DFT (r2SCAN) run on Ta5W17GeSb [P4mm] finished: elongation of the crystal's equilibrium form = 1, flatness of the Wulff polyhedron = 1.04, surface area fraction of the dominant form on the equilibrium crystal shape = 21 %, surface energy weighted by Wulff facet area fractions = 2.93 J m⁻², formation energy of a 5 nm nanoparticle = 0.438 eV/atom, degree of sphericity of the equilibrium crystal habit = 0.96
r2SCAN+rVV10 run on orthorhombic Ba2SrLa5Ga12 [Pmm2] finished: elongation of the crystal's equilibrium form = 1.02, flatness of the Wulff polyhedron = 2.75, surface area fraction of the dominant form on the equilibrium crystal shape = 55 %, surface energy weighted by Wulff facet area fractions = 0.65 J m⁻², formation energy of a 5 nm nanoparticle = -0.512 eV/atom
DFT (r2SCAN) run on alpha-Ta3Ge finished: elongation of the crystal's equilibrium form = 1.06, flatness of the Wulff polyhedron = 1, surface area fraction of the dominant form on the equilibrium crystal shape = 28 %, surface energy weighted by Wulff facet area fractions = 2.46 J m⁻², formation energy of a 5 nm nanoparticle = 0.019 eV/atom, degree of sphericity of the equilibrium crystal habit = 0.97
DFT (r2SCAN) run on monoclinic Sc2Zr2GeS8 [C2/m] finished: elongation of the crystal's equilibrium form = 1.27, flatness of the Wulff polyhedron = 4.33, surface area fraction of the dominant form on the equilibrium crystal shape = 71 %, surface energy weighted by Wulff facet area fractions = 0.20 J m⁻², formation energy of a 5 nm nanoparticle = -1.609 eV/atom
DFT (r2SCAN) run on Co12Ni9Te4 [Pmm2] finished: elongation of the crystal's equilibrium form = 1.03, flatness of the Wulff polyhedron = 10.42, surface area fraction of the dominant form on the equilibrium crystal shape = 85 %, surface energy weighted by Wulff facet area fractions = 0.35 J m⁻², degree of sphericity of the equilibrium crystal habit = 0.42
r2SCAN+rVV10 run on tetragonal K2MgSiS4 [P4/nbm] finished: elongation of the crystal's equilibrium form = 2.03, flatness of the Wulff polyhedron = 1, surface area fraction of the dominant form on the equilibrium crystal shape = 54 %, surface energy weighted by Wulff facet area fractions = 0.35 J m⁻², formation energy of a 5 nm nanoparticle = -1.271 eV/atom, degree of sphericity of the equilibrium crystal habit = 0.86
r2SCAN+rVV10 run on RbY21Ni14Si14Cl14 [P-6] finished: elongation of the crystal's equilibrium form = 1, flatness of the Wulff polyhedron = 10.68, surface area fraction of the dominant form on the equilibrium crystal shape = 85 %, surface energy weighted by Wulff facet area fractions = 0.26 J m⁻², degree of sphericity of the equilibrium crystal habit = 0.43
DFT (r2SCAN) run on monoclinic AlZr3GeSiSe3 [Pm] finished: elongation of the crystal's equilibrium form = 1.02, flatness of the Wulff polyhedron = 4.49, surface area fraction of the dominant form on the equilibrium crystal shape = 68 %, surface energy weighted by Wulff facet area fractions = 0.60 J m⁻², formation energy of a 5 nm nanoparticle = -1.026 eV/atom, degree of sphericity of the equilibrium crystal habit = 0.65
DFT (r2SCAN) run on hexagonal Pr4Th6H6Se15 [P-6] finished: elongation of the crystal's equilibrium form = 2.61, flatness of the Wulff polyhedron = 1, surface area fraction of the dominant form on the equilibrium crystal shape = 78 %, surface energy weighted by Wulff facet area fractions = 0.47 J m⁻², formation energy of a 5 nm nanoparticle = -1.713 eV/atom, degree of sphericity of the equilibrium crystal habit = 0.82
r2SCAN+rVV10 run on monoclinic Sc5SiSe5 [C2/m] finished: elongation of the crystal's equilibrium form = 1.06, flatness of the Wulff polyhedron = 1.06, surface area fraction of the dominant form on the equilibrium crystal shape = 34 %, surface energy weighted by Wulff facet area fractions = 0.76 J m⁻², formation energy of a 5 nm nanoparticle = -1.621 eV/atom, degree of sphericity of the equilibrium crystal habit = 0.83
r2SCAN+rVV10 run on tetragonal Cs3Ga2AlTe6 [I-4m2] (remark: with most of the surface rearranged) finished: elongation of the crystal's equilibrium form = 1.13, flatness of the Wulff polyhedron = 1, surface area fraction of the dominant form on the equilibrium crystal shape = 46 %, surface energy weighted by Wulff facet area fractions = 0.33 J m⁻², formation energy of a 5 nm nanoparticle = -0.760 eV/atom, degree of sphericity of the equilibrium crystal habit = 0.91
r2SCAN+rVV10 run on tetragonal Ca2Sb [I4/mmm] finished: elongation of the crystal's equilibrium form = 1, flatness of the Wulff polyhedron = 1.05, surface area fraction of the dominant form on the equilibrium crystal shape = 29 %, surface energy weighted by Wulff facet area fractions = 0.72 J m⁻², formation energy of a 5 nm nanoparticle = -0.885 eV/atom, degree of sphericity of the equilibrium crystal habit = 0.93
DFT (r2SCAN) run on tetragonal LiHo3Se4 [I4/mmm] finished: elongation of the crystal's equilibrium form = 1.01, flatness of the Wulff polyhedron = 1, surface energy weighted by Wulff facet area fractions = 0.55 J m⁻², formation energy of a 5 nm nanoparticle = -1.882 eV/atom, degree of sphericity of the equilibrium crystal habit = 0.81, proportion of the equilibrium crystal habit covered by {001} faces = 33 %
r2SCAN+rVV10 run on 4Hb-TaS2 [P63/mmc] finished: elongation of the crystal's equilibrium form = 1, flatness of the Wulff polyhedron = 3.33, surface area fraction of the dominant form on the equilibrium crystal shape = 58 %, surface energy weighted by Wulff facet area fractions = 0.43 J m⁻², formation energy of a 5 nm nanoparticle = -1.120 eV/atom, degree of sphericity of the equilibrium crystal habit = 0.73
DFT (r2SCAN) run on orthorhombic Th3Mn [Cmcm] finished: elongation of the crystal's equilibrium form = 1.05, flatness of the Wulff polyhedron = 1.12, surface energy weighted by Wulff facet area fractions = 1.12 J m⁻², formation energy of a 5 nm nanoparticle = 0.347 eV/atom, degree of sphericity of the equilibrium crystal habit = 0.94
DFT (r2SCAN) run on Y12Hf15N28 [R3m] finished: elongation of the crystal's equilibrium form = 1.01, flatness of the Wulff polyhedron = 1, surface area fraction of the dominant form on the equilibrium crystal shape = 97 %, surface energy weighted by Wulff facet area fractions = 1.39 J m⁻², formation energy of a 5 nm nanoparticle = -1.780 eV/atom, degree of sphericity of the equilibrium crystal habit = 0.81
r2SCAN+rVV10 run on monoclinic Ta49As6Se17 [Pm] finished: elongation of the crystal's equilibrium form = 1, flatness of the Wulff polyhedron = 4.71, surface area fraction of the dominant form on the equilibrium crystal shape = 71 %, surface energy weighted by Wulff facet area fractions = 0.80 J m⁻², formation energy of a 5 nm nanoparticle = -0.298 eV/atom, degree of sphericity of the equilibrium crystal habit = 0.61
DFT (r2SCAN) run on La2InO2 [I4/mmm] finished: elongation of the crystal's equilibrium form = 1, flatness of the Wulff polyhedron = 1.22, surface energy weighted by Wulff facet area fractions = 0.70 J m⁻², formation energy of a 5 nm nanoparticle = -2.520 eV/atom
r2SCAN+rVV10 run on orthorhombic Ga8Ge [Fmmm] (remark: with most of the surface rearranged) finished: elongation of the crystal's equilibrium form = 1.03, flatness of the Wulff polyhedron = 1.1, surface area fraction of the dominant form on the equilibrium crystal shape = 25 %, surface energy weighted by Wulff facet area fractions = 0.66 J m⁻², formation energy of a 5 nm nanoparticle = 0.215 eV/atom, degree of sphericity of the equilibrium crystal habit = 0.95
r2SCAN+rVV10 run on RbGe4Nb16Te16 [Pm] finished: elongation of the crystal's equilibrium form = 6.58, flatness of the Wulff polyhedron = 1.1, surface area fraction of the dominant form on the equilibrium crystal shape = 35 %, surface energy weighted by Wulff facet area fractions = 0.23 J m⁻², formation energy of a 5 nm nanoparticle = -0.558 eV/atom, degree of sphericity of the equilibrium crystal habit = 0.65
r2SCAN+rVV10 run on triclinic Nd7B8C8TeSeS3 [P1] finished: elongation of the crystal's equilibrium form = 1, flatness of the Wulff polyhedron = 2.83, surface area fraction of the dominant form on the equilibrium crystal shape = 52 %, surface energy weighted by Wulff facet area fractions = 0.96 J m⁻², formation energy of a 5 nm nanoparticle = -0.869 eV/atom, degree of sphericity of the equilibrium crystal habit = 0.76
DFT (r2SCAN) run on orthorhombic Fe2ReIn [Cmcm] finished: elongation of the crystal's equilibrium form = 1, flatness of the Wulff polyhedron = 5.87, surface area fraction of the dominant form on the equilibrium crystal shape = 76 %, surface energy weighted by Wulff facet area fractions = 0.68 J m⁻², formation energy of a 5 nm nanoparticle = 0.191 eV/atom, degree of sphericity of the equilibrium crystal habit = 0.57
DFT (r2SCAN) run on monoclinic TlSr2MoReTcO12 [C2/c] finished: elongation of the crystal's equilibrium form = 1.04, flatness of the Wulff polyhedron = 3.62, surface area fraction of the dominant form on the equilibrium crystal shape = 63 %, surface energy weighted by Wulff facet area fractions = 0.25 J m⁻², formation energy of a 5 nm nanoparticle = -2.182 eV/atom, degree of sphericity of the equilibrium crystal habit = 0.70
DFT (r2SCAN) run on RbHf2Zr2N5 [R-3m] finished: elongation of the crystal's equilibrium form = 1, formation energy of a 5 nm nanoparticle = -1.590 eV/atom